crystal & system & theory & remark & result \\
\hline
gas-phase negative ion formation via e⁻ + SnF$_{2}$Br → SnF$_{2}$ + Br⁻ & - & PBE0-D3(BJ)//ωB97X-D3(BJ) & not checked against measurements & 0 K thermochemical limit for the reaction -2.07 eV \\
beta-Si$_{3}$N$_{4}$ & N vacancy adjacent to O replacing N, charge +1, spin 1/2, on the N site with 3 Si at a mean 1.73 Å and the N site with 3 Si at a mean 1.74 Å, about Cs symmetry & PBEsol on HSE06 geometries & this charge is never the stable one & summed spin population Σρ(N) 0.33 electrons; summed spin population Σρ(O) 0.04 electrons; summed spin population Σρ(Si) 0.64 electrons \\
amorphous InGaZnO$_{4}$ generated with a cooling rate of 3 K/ps & hydroxyl's O at an O vacancy holding two H (charge +2) & r²SCAN & such values missed their lab check; a learned potential made the glass; some sites include a lasting rearrangement of the glass & ¹⁷O NMR quadrupolar coupling magnitude abs(C_Q), averaged over 7 sites 5.45 MHz; unsigned ¹⁷O QCC (C_Q), min. over 7 sites 4.13 MHz; maximum magnitude of the ¹⁷O quadrupolar coupling constant C_Q over 7 sites 6.85 MHz; standard deviation (1σ) of the magnitude of the ¹⁷O quadrupolar coupling constant C_Q over 7 sites 0.85 MHz \\
an isolated pair of neutral K and La atoms & lowest electronic state found, head-on collision, by centre-of-mass energy & scalar-relativistic PBE0 & not checked against measurements & distance of closest approach at 1 eV 2.457 Å; distance of closest approach at 3 eV 2.180 Å; distance of closest approach at 10 eV 1.844 Å; distance of closest approach at 30 eV 1.506 Å; distance of closest approach at 100 eV 1.155 Å; distance of closest approach at 300 eV 0.867 Å \\